Computed values

At the r²SCAN molecular dynamics level, a recoiling S atom in MoS2 (2H, bonded to 3 Mo, 150 atoms at 0 K, r2SCAN+rVV10 lattice, kick [-1 0.24 0.76 0.03], 38° off bond, 0.9 Å impact parameter with the S atom 3.0 Å ahead, one run after a 18.8 eV kick) shows a distance of the primary knock-on atom (PKA) from its initial position at 4.27 fs of 0.45 Å, a distance of the primary knock-on atom (PKA) from its initial position at 5.37 fs of 0.56 Å, a distance of the primary knock-on atom (PKA) from its initial position at 7.67 fs of 0.78 Å, a distance of the primary knock-on atom (PKA) from its initial position at 11.56 fs of 1.10 Å, a distance of the primary knock-on atom (PKA) from its initial position at 17.62 fs of 1.50 Å and a distance of the primary knock-on atom (PKA) from its initial position at 27.36 fs of 2.02 Å.